Formula & Symmetry & Case & Functional & Remark & Result \\
\hline
tetragonal Mo4NiTa5 & P4/mmm, No. 123 & (101) slab, 9.4 Å thick & vdW-DF-cx & - & DOS within ~0.2 eV of E_F 1.032 states/eV per atom \\
tetragonal AgHf2Zn2 & P4/mbm, No. 127 & - & optB88-vdW & doubtful: it includes the strain energy of another functional's geometry & enthalpy of formation -0.13 eV per atom \\